Computed values

At the AM05 level, AuSn8Sb (space group C222) shows a density of states within about 0.2 eV of the Fermi energy of 0.474 states/eV per atom.
At the PBEsol level, Fe2Pt3Pd3 (space group P4mm, #99) shows a total magnetic moment per atom of 1.05 μB/atom.
At the HSE06 level, LaAlO3 (space group R-3, #148) (at 4.5 GPa) shows a calculated bandgap of 5.77 eV. Experimentally, LaAlO3 (amorphous) at ambient pressure has a band gap of 5.6 eV.
According to PBEsol+U, NiMnO3 (space group R3, #146) has a total magnetic moment per atom of 0.40 μB/atom. In the lab, NiMnO3 (R-3) shows a saturation moment per atom of 0.152 μB (0 K).
At the PBEsol level, Ge3As4 (space group I-43d, #220) shows a unit-cell parameter a of 8.519 Å, a ρ_calc of 5.560 g cm⁻³, a mean distance to the closest neighbouring atom of 2.478 Å, a shortest Ge nearest-neighbour distance of 2.478 Å and a longest Ge–neighbour distance in the first coordination sphere of 2.478 Å.
At the PBE level, Co2PdNiGe4 (space group Pm, #6) (-0.75% biaxial strain in the (001) plane) shows a density of states within about 0.2 eV of the Fermi energy of 0.414 states/eV per atom, a ΔE vs. the undeformed cell of 1.129 meV/atom and a mean in-plane stress σ∥ (positive = tensile) of -1.649 GPa.
At the PBEsol level, ordered Ta0.5Nb0.5P2 (space group Cm, #8) (+1.2% uniaxial strain along [100]) shows a longest Nb–neighbour distance in the first coordination sphere of 3.242 Å and a mean lateral strain ε_lat of -0.259 %.
According to PBE, Ni3Ga2Sn2 (space group Cm, #8) (-1% uniaxial strain along [100]) has a longest Ni–neighbour distance in the first coordination sphere of 2.775 Å and a mean lateral strain ε_lat of 0.369 %.
According to PBE, MnP-type NiSi (space group Pnma, #62) (+1% uniaxial strain along [010]) has a density of states within about 0.2 eV of the Fermi energy of 0.253 states/eV per atom, a ΔE vs. the undeformed cell of 0.395 meV/atom and an applied uniaxial stress (σ > 0 for tension) of 1.016 GPa.
At the MACE-MPA-0 (machine-learned potential) level, NbMoN2 (space group P63/mmc) shows a modulus of rigidity (Hill average) of 181.8 GPa, an isotropic Young's modulus in the Voigt–Reuss–Hill (VRH) scheme of 477.1 GPa, an elastic tensor component C11 of 666.9 GPa, an elastic tensor component C12 of 312.7 GPa, an elastic tensor component C13 of 249.4 GPa and an elastic tensor component C33 of 869.4 GPa.
According to PBEsol, PdCoOSe (space group R3m) has a ρ_calc of 7.873 g cm⁻³, a mean distance to the closest neighbouring atom of 2.051 Å, a unit-cell parameter a of 3.102 Å, a lattice parameter c of 19.77 Å and a mean Se-site bond distance (CN = 4) of 2.266 Å.
At the PBEsol level, ZnGaAlO4 (space group Imma) (-2.4% biaxial strain in the (001) plane) shows an orientationally averaged effective hole mass (harmonic average) of 1.652 m0, a ΔE vs. the undeformed cell of 9.887 meV/atom and a mean in-plane stress σ∥ (positive = tensile) of -6.509 GPa.